* hexagonal Zr6IrBiSb [P-6, hexagonal]: LDA (remark: doubtful: it includes the strain energy of another functional's geometry) enthalpy of mixing ΔH_mix from the P-62m end members Zr6IrSb2 and Zr6IrBi2 -1.156 meV atom⁻¹